Crystal, Symmetry, Case, Method, Remark, Result
m-hafnium dioxide, -, "Nb at the Hf position neighboring In at the Hf position, charge +1, spin 1/2, about C1 symmetry, nucleus: O with 3 Hf at 2.04 to 2.19 Å, 2.71 Å from the atom with the most spin", PBEsol on HSE06 geometries, -, isotropic hyperfine interaction with the oxygen-17 nucleus -6.50 MHz; uniaxial hyperfine constant b of the oxygen-17 nucleus (A∥ = a + 2b) -13.2 MHz; spin-up minus spin-down electron count in the atom's Voronoi cell 0.084 electrons
alpha-Al2O3, R-3c, "Ca on Al's site, charge 0, spin 1/2, about C1 symmetry, nucleus: O with 3 Al at 1.86 to 1.96 Å, 1 O at 2.12 Å and 1 Ca at 2.15 Å, with the most spin", r²SCAN on HSE06 geometries, in a test radical the isotropic part was over 25% off the all-electron value, isotropic hyperfine interaction with the oxygen-17 nucleus -83.7 MHz; uniaxial hyperfine constant b of the oxygen-17 nucleus (A∥ = a + 2b) -71.4 MHz